Simulation summary

r2SCAN+rVV10 predicts that the reaction Si-O + H2O → Si-OH + H-O of one molecule with one Si-O bond in densified glassy SiO₂ (one bond selected for low E_TS, r = 1.62 Å, CN(attacked Si) = 4 O, CN(leaving O) = 2 Si, θ(Si–O–Si) = 138°) (remark: the glass is a bond-switching model) has a calculated E_g(Γ) before the molecule arrives of 6.28 eV, a calculated zone-centre energy gap of the cell before the neighbouring molecule reacts of 5.65 eV, a calculated Γ-point band gap of the cell at the transition state of 6.00 eV and a calculated zone-centre energy gap of the cell at the product geometry of 5.99 eV.
LAK on r2SCAN geometries gives an O atom (bonded to 2 Ga and 1 Zn at 1.84 to 2.04 Å) in amorphous InGaZnO4 of low density (5.24 g/cm³) (defect-free, quenched sample 4) (remark: such values missed their lab check; a learned potential made the glass) a NQCC C_Q for ¹⁷O of 5.73 MHz.
DFT-r2SCAN gives a Ga atom (with a share of the trapped electrons; neighbours O at 1.88, 1.96 and 2.02 Å; nearest metal Ga at 2.51 Å; 1.89 Å from the defect) at an O vacancy (charge 0; the missing O was bonded to 3 Ga; nearest metals Ga at 1.2 Å, Ga at 1.9 Å, Ga at 2.5 Å, Ga at 3.3 Å and Ga at 3.4 Å) in amorphous Ga₂O₃ (remark: such values missed their lab check; a learned potential made the glass; includes a lasting rearrangement of the glass; the sign means little, as η is near 1) a ⁷¹Ga quadrupolar coupling constant C_Q of 30.0 MHz and a quadrupolar asymmetry parameter η_Q of 0.97.
optB88-vdW//rev-vdW-DF2 gives the reaction MoBr4* + Si* → MoBr3* + SiBr* on Si-terminated Mo3Si(110) (remark: this method puts whole depositions too far uphill) an energy of reaction with all species adsorbed separately of -0.32 eV.
DFT-HSE06 predicts that a Ti(Hf)-Hᵢ pair in monoclinic HfO₂ (most stable geometry for each charge state) (remark: not checked against measurements) has a relaxation volume ΔV_rel of the +1 charge state, Fermi energy at the valence band edge of -3.1 Å3, a V_rel (q = +1, E_F = CBM) of -3.1 Å3, a strain derivative of the defect formation energy, dE_f/dε, for biaxial tension in the (001) plane, q = +1, E_F at the VBM of 91 meV/% and a strain sensitivity of the charged-state formation energy at the VBM, q = +1, uniaxial tensile stress along [100], signed per unit tensile strain of 45 meV/%.
r2SCAN+rVV10 predicts that the reaction Hf(MeCp)2Me2 → Hf(MeCp)2Me* + Me* (opening one of the surface's Si-Si bonds; Hf(MeCp)2Me2 = dimethylbis(methylcyclopentadienyl)hafnium) on Si(100)-2×1:H, with a single H on every dimer atom (cell footprint 1.18 nm²) (remark: not checked against measurements; a structure isn't fully relaxed) has an energy change of reaction from isolated reactants to adsorbed products of -0.33 eV.
r2SCAN + T-matrix and Boltzmann transport gives Asᵢ in α-Al₂O₃ (defect charge +3, conc. 1E20 cm-3, w/o free-carrier scattering, directional avg.) (remark: this method missed its lab check on dopants that give free carriers; the defect's scattering is probably a little low) a lattice thermal conductivity κ_L at 300 K with the defect modeled as a massless force-constant perturbation of 28.3 W/(m·K).
harmonic transition-state theory on rev-vdW-DF2 gives CH₃C(CH₂)O* → CH₃C(CH)O* + H* on Cu(111) (remark: this method missed its lab check on barriers) a 200 °C forward rate constant, log10(k/s⁻¹) of 2.7, a 300 °C forward rate constant, log10(k/s⁻¹) of 4.5, a 400 °C forward rate constant, log10(k/s⁻¹) of 5.7 and a log10(k_rev/s⁻¹) at 300 °C, per site at unit coverages of 6.7.
DFT-HSE06 gives a vacancy of Si next to a vacancy of Si in zinc-blende SiGe in F-43m (an ordered alloy, net spin 1 μB at charge +1 and 0 μB at charge 0) (remark: the same atoms are lower as another defect; it has rearranged away from the named sites; the spin is unsure; may be a broken-symmetry spin state; from an extrapolated curve; such barriers missed their lab check, and real ones can be far lower) an electron capture barrier E_b (classical, CCD, initial charge state q = +1) of 1.87 eV.
DFT-r2SCAN gives Rh_Mo at the (112) CTB in Mo in No. 229 a rhodium Bader net charge at the nearest site to the fault plane of -0.95 e, a d_NN(Rh), site closest to fault plane of 2.739 Å, a QTAIM charge of Rh at a site remote from the fault of -0.95 e, a d_NN(Rh) far from the fault of 2.763 Å and a relaxation volume Ω_rel in the bulk-like region distant from the fault of -1.6 Å3.
rev-vdW-DF2 predicts that the band of the antisymmetric deformation of CH3 bonded to Si (4 modes per cell) at the reacting site after the step N-H* + SiMe2(NMe2)2 → N-SiMe2(NMe2)* + HNMe2 on β-Si3N4(0001) with 6.0 NH2 and 6.0 NH per nm² (1.5 nm² cell) (remark: such values missed their lab check in r2SCAN+rVV10; the product may have lower forms) has an intensity-weighted ⟨ν̃_harm⟩ of 1412 cm⁻¹.
r2SCAN on r2SCAN+rVV10 geometries predicts that an Al atom (bonded to 3 Cl, and to 2 N and Al of the surface) of intact adsorbed AlCl3 on bare AlN(10-10) (coverage 1.08 per nm²) (remark: at best metastable, as a reacted form is lower) has a ground-state partial charge on Al from Bader analysis of 2.40 e, a Bader charge on Al in the core-hole state, including the charge of the hole of 2.44 e and a Bader electrons gained by the adsorbate upon core-hole creation (overestimates the charge transfer) of 0.47.